Simulation summary

Calculations on Mn substituting for Cu in CuBS2 (I-42d) (1 in 8) with PET-OMat-S (machine-learned potential) yield a substitution energy of 0.77 eV.

With HSE, we obtain for AuLaO (R-3m) a formation energy of -2.19 eV/atom.

With r²SCAN, we obtain for a Se-on-N substitution in delta-WN (1/18 substitution) a substitution energy of 4.24 eV.

With PET-OMAD-S (machine-learned potential), we obtain for Pb2CN2Cl2 (C2/m) a bulk modulus of 40 GPa.